{"compound": "IrRhTaMg", "space_group": "I-4m2", "method": "DFT-r2SCAN", "states at Fermi level with spin-orbit coupling [per eV per atom]": 0.27, "cohesive energy with spin-orbit coupling [eV/atom]": 5.88}
{"compound": "IrRhTa6", "space_group": "Pm-3", "method": "DFT-r2SCAN", "shear modulus [GPa]": 127, "Young's modulus [GPa]": 326, "Poisson ratio": 0.28, "density [g/cm³]": 16.9, "hydrostatic bulk modulus [GPa]": 249, "universal anisotropy index": 0.56}